First-principles data

Task: estimate the r2SCANh result for FeNi₁₅O₄₈Sr₁₆ [No. 8].
Answer: cell volume per atom 12 Å³/atom

Task: estimate the r2SCAN+U result for LiCrTiO4 [Imma].
Answer: cell volume per atom 10 Å³/atom